At the PBEsol level, a 2D sheet of MoSSe shows a mean in-plane Young's modulus of the sheet of 124.0 N/m.

According to PBE, a 2D sheet of PtTe2 has a mean in-plane Young's modulus of the sheet of 60.35 N/m.

At the PET-MAD-S 1.6 (machine-learned potential) level, a 2D sheet of MoSe2 shows a mean in-plane Young's modulus of the sheet of 97.80 N/m.

According to PET-OMat-S (machine-learned potential), a 2D sheet of Bi2Se3 has a mean in-plane Young's modulus of the sheet of 49.96 N/m.

At the PBE level, a 2D sheet of VTe2 shows a mean in-plane Young's modulus of the sheet of 35.29 N/m and a largest spin moment on one atom of 0.949 μB.

At the PET-MAD-S 1.6 (machine-learned potential) level, a 2D sheet of ZrSSe shows a mean in-plane Young's modulus of the sheet of 69.95 N/m.

According to r²SCAN, a 2D sheet of GaSe has a mean in-plane Young's modulus of the sheet of 77.38 N/m.

According to LDA, a 2D sheet of WSSe has a mean in-plane Young's modulus of the sheet of 138.7 N/m.

At the PET-OMAD-S (machine-learned potential) level, a 2D sheet of PbF2 shows a mean in-plane Young's modulus of the sheet of 24.69 N/m.

At the PET-OMAD-S (machine-learned potential) level, a 2D sheet of BiSnSbTe4 shows a mean in-plane Young's modulus of the sheet of 48.06 N/m.

At the PET-MAD-S 1.6 (machine-learned potential) level, a 2D sheet of PbO shows a mean in-plane Young's modulus of the sheet of 14.01 N/m.

According to r²SCAN, a 2D sheet of NaSbBr4 has a mean in-plane Young's modulus of the sheet of 16.14 N/m.

According to PBEsol, a 2D sheet of GaInSSe has a mean in-plane Young's modulus of the sheet of 59.45 N/m.

According to PET-MAD-S 1.6+D3(BJ) (machine-learned potential), a 2D sheet of WS2 has a mean in-plane Young's modulus of the sheet of 140.9 N/m.

According to revPBE, a sheet of WO2 has a mean in-plane Young's modulus of the sheet of 224.9 N/m.

According to LAK, a sheet of BSb has a mean in-plane Young's modulus of the sheet of 94.55 N/m.

According to PBEsol, a 2D sheet of As has a mean in-plane Young's modulus of the sheet of 54.60 N/m.

According to PBE, a 2D sheet of CaBr2 has a mean in-plane Young's modulus of the sheet of 20.38 N/m.

At the r²SCAN level, a 2D sheet of WSeTe shows a mean in-plane Young's modulus of the sheet of 107.1 N/m.

According to PET-OMAD-S (machine-learned potential), a 2D sheet of ordered InSe0.5S0.5 has a mean in-plane Young's modulus of the sheet of 47.93 N/m.

According to r²SCAN, a 2D sheet of WSe2 has a mean in-plane Young's modulus of the sheet of 123.3 N/m.

At the PET-OMat-S+D3(BJ) (machine-learned potential) level, a 2D sheet of Y2S3 shows a mean in-plane Young's modulus of the sheet of 74.53 N/m.

At the PBE level, a 2D sheet of PbCl2 shows a mean in-plane Young's modulus of the sheet of 16.23 N/m.